amorphous MgSiO3, one triplet O2 molecule, at one cell's lowest site, centred 2.44 Å from the nearest atom of the undisturbed glass, closest contact O to Mg 2.62 Å
functional: r2SCAN on r2SCAN+rVV10 geometries
remark: not checked against measurements; a learned potential made the glass; bonds of the glass change; the search can miss sites where the gas takes an electron or reacts
binding energy of the dissolved species in the host (free gas as zero, negative if bound): 0.19 eV

hydroxylated monoclinic-phase HfO2(-111) at 2.3 terminal plus 2.3 bridging OH per nm², reaction O-H* + GeBr4 → O-GeBr3* + HBr (first ligand exchange), 1.31 nm² cell
functional: RPBE//r2SCAN+rVV10
remark: r2SCAN+rVV10 missed its lab check on barriers; other bonds change too
reaction barrier measured from an intermediate: 0.57 eV
ΔE‡ relative to separated reactants: 0.81 eV
backward barrier from an intermediate: 0.64 eV
overall barrier height including desorption, max(Ej − Ei) over all states i and later states j: 0.81 eV